Computed values

compound  symmetry  case  method  remark  result
Ti3Mo3PtAl  No. 146  substitutional Cd impurity at the Al site (Cd_Al), sublattice concentration 1/4  hybrid DFT (HSE06)  -  substitution energy E_sub 1.68 eV
YScAuAg  P4mm  (110) surface, 4.9 Å film  hybrid DFT (HSE06)  -  workfunction 3.47 eV
SnGe  P-1  neutral Ge vacancy (site 2 of 3), 24-atom cell, Ge-rich  PET-OMat-S (machine-learned potential)  -  E_f 1.40 eV
Ni3AuSb8  No. 148  neutral Sb on the Au site (Sb_Au), 48-site supercell  r²SCAN+rVV10  -  electronic DOS in a window of about ±0.4 eV centered on the Fermi energy 0.378 states/eV per atom
Bi2In2Sb2Te9  No. 8  free-standing 2D crystal, 1 ML  MS1  -  EA 4.76 eV
BaO6Cl2  No. 43  (010)-oriented surface, 10.0-Å-thick slab  DFT (r2SCAN)  -  EA 1.66 eV
cubic Rb3Bi  Fm-3m  (110) surface, 6.3 Å film  hybrid DFT (HSE06)  -  γ_surf 0.16 J/m^2
Pt4CuSe8  No. 166  substitutional P impurity at the Se site (P_Se) (3-fold site), sublattice concentration 1/16  hybrid DFT (HSE06)  -  electronic DOS in a window of about ±0.4 eV centered on the Fermi energy 0.161 states/eV per atom
Cd2HgSe2Te  No. 44  (010)-oriented surface, 11.1-Å-thick slab  hybrid DFT (HSE06)  -  nearest-neighbor distance averaged over all atoms 2.659 angstrom; extent of the slab's atomic coordinates along the surface normal 9.606 angstrom; minimum distance between any two atoms 2.597 angstrom
Ti2Ir2Co2ZnAl  No. 115  neutral Zn on the Ti site (Zn_Ti) (site 1 of 2), 32-site supercell  optPBE-vdW  -  electronic DOS in a window of about ±0.4 eV centered on the Fermi energy 0.482 states/eV per atom; electron spin polarization in an energy window around E_F 22.07 %; net spin magnetisation per cell 2.088 Bohr magnetons; highest spin magnetic moment among all atomic sites 0.357 Bohr magnetons
SrZn2  No. 194  (11-20)-oriented surface, 8.7-Å-thick slab  hybrid DFT (HSE06)  -  electronic DOS in a window of about ±0.2 eV centered on the Fermi energy 0.475 states/eV per atom
Hf2MoFe3  No. 166  neutral Hf on the Fe site (Hf_Fe), 24-atom supercell, referenced to the pure elements  DFT (r2SCAN)  not the ground state  E_f 0.86 eV
ScAuIn  P-62m  (10-10) surface, 11.0 Å film  hybrid DFT (HSE06)  -  computed energy gap 0.00 eV
HfTiSnS6  No. 146  -  HSE06+D3(BJ)  -  computed energy gap 1.03 eV
MoNiAu2  No. 99  (110)-oriented surface, 3.9-Å-thick slab  hybrid DFT (HSE06)  -  workfunction 4.75 eV
ordered Sn0.5Ge0.1875Si0.3125  No. 6  -  DFT (r2SCAN)  -  lattice parameter along the a axis 8.585 angstrom; unit-cell parameter b 4.244 angstrom; cell parameter along the c axis 12.82 angstrom
ZrPd2In  No. 123  (110)-oriented surface, 9.6-Å-thick slab  LDA (VWN)  doubtful: it includes the strain energy of another functional's geometry  γ_surf 1.27 J/m^2
Bi2Si3O9  P63/m  Se substituting for O (next to 2 Si), 1 in 18  DFT (PBEsol)  -  computed largest spacing between adjacent energy levels near the Fermi level 2.841 eV; computed occupied-unoccupied gap 2.841 eV
Na3Ba3AsSb2  -  (10-10) film, about 7 Å thick (on the ordered crystal's own axes), with Sr for the outermost Ba  hybrid DFT (HSE06)  -  ionization potential (IP) 3.46 eV
YRuGa  No. 187  neutral Y vacancy (V_Y), 36-site supercell  DFT (PBEsol)  -  electronic DOS in a window of about ±0.4 eV centered on the Fermi energy 0.640 states/eV per atom
Y2NiAl4Si2  No. 139  (001)-oriented surface, 9.5-Å-thick slab  vdW-DF2  doubtful: it includes the strain energy of another functional's geometry  γ_surf 1.09 J/m^2
Mn2Pt5Zn  -  (100) surface slab, roughly 8 Å in thickness, a {110} face of the cubic parent, outermost manganese substituted with iron  hybrid DFT (HSE06)  -  electronic DOS in a window of about ±0.2 eV centered on the Fermi energy 0.324 states/eV per atom; electron spin polarization in an energy window around E_F -23.35 %; highest spin magnetic moment among all atomic sites 4.313 Bohr magnetons
InGa4PN3Sb  No. 8  -  DFT (r2SCAN)  doubtful: the cell and its end members may not have kept one structure  mixing enthalpy with respect to Imm2 InGa4P4Sb and Imm2 InGa4N4Sb 100.6 meV per atom
HfCuGeSi  P4/nmm  neutral Hf interstitial, 32-atom cell, from the pure elements  DFT (r2SCAN)  doubtful  E_f 3.27 eV